Computed values

Task: estimate the PET-OMat-S (machine-learned potential) result for URh2Si2 (P4/nmm).
Answer: B0 158 GPa

Q: What does DFT-PBEsol give for intermetallic Mg3Ru2In2 (#166)?
A: The B0 is 90 GPa.

Q: What does DFT-PBEsol give for Na2H4GaO4Cl (#129)?
A: The B0 is 33 GPa.

Task: estimate the PET-OMAD-S (machine-learned potential) result for La5Ag4Si (P4/mmm).
Answer: B0 57 GPa